Simulation summary

Within HLE17, Mg3ZnSn2O8 [R-3m] (remark: doubtful) is found to have a directional harmonic mean hole mass ⟨1/m_h*⟩⁻¹ of 1.894 m_0.

YSAt [P2_1/m, no. 11] was studied in LDA, where its directional harmonic mean hole mass ⟨1/m_h*⟩⁻¹ equals 0.680 m_0, its modulus of rigidity (Hill average) equals 8.87 GPa, its VRH Young's modulus equals 23.18 GPa, its Poisson's ratio (Hill) equals 0.307 and its speed of sound (longitudinal, polycrystalline) equals 2.401 km/s.

K3RbPd2H4 [Amm2] was studied in rev-vdW-DF2, where its directional harmonic mean hole mass ⟨1/m_h*⟩⁻¹ equals 1.278 m_0.

MgPb2S3 [P-3m1, no. 164] was studied in LDA, where its directional harmonic mean hole mass ⟨1/m_h*⟩⁻¹ equals 0.230 m_0.

CrW2S4Se2 [P3m1, no. 156] was studied in optB88-vdW, where its directional harmonic mean hole mass ⟨1/m_h*⟩⁻¹ equals 1.094 m_0.

Within TASK, YInSbAsO8 [I-4m2] is found to have a directional harmonic mean hole mass ⟨1/m_h*⟩⁻¹ of 1.915 m_0.

Within LDA, CdBaCO3F2 [P6_3/m, no. 176] is found to have a directional harmonic mean hole mass ⟨1/m_h*⟩⁻¹ of 2.378 m_0.

Within r²SCAN+rVV10, NbNa3S2Se2 [Fmm2, no. 42] is found to have a directional harmonic mean hole mass ⟨1/m_h*⟩⁻¹ of 0.745 m_0.

Within rVV10, Ba2GeI6 [R-3m, no. 166] is found to have a directional harmonic mean hole mass ⟨1/m_h*⟩⁻¹ of 1.388 m_0, a modulus of rigidity (Hill average) of 6.32 GPa, a VRH Young's modulus of 16.56 GPa, an elastic stiffness constant C11 of 24.66 GPa and an elastic stiffness constant C12 of 8.99 GPa.

Within r²SCAN+rVV10, Mg4S2SeTe [I-42m, no. 121] (remark: doubtful) is found to have a directional harmonic mean hole mass ⟨1/m_h*⟩⁻¹ of 1.033 m_0.

Within r²SCAN, Sc2Te3 [R-3c, no. 167] is found to have a directional harmonic mean hole mass ⟨1/m_h*⟩⁻¹ of 0.188 m_0.

Within BEEF-vdW, SnMgTe2 [P3m1, no. 156] is found to have a directional harmonic mean hole mass ⟨1/m_h*⟩⁻¹ of 0.643 m_0, a modulus of rigidity (Hill average) of 12.62 GPa, a VRH Young's modulus of 32.98 GPa, an elastic stiffness constant C11 of 51.38 GPa and an elastic stiffness constant C12 of 19.38 GPa.